r2SCAN+rVV10 gives Ti substituting for Sb in SbFeO2F2 [C2/c] (1 in 6) (remark: doubtful: it includes the strain energy of another functional's geometry) a substitution energy E_sub of -3.45 eV.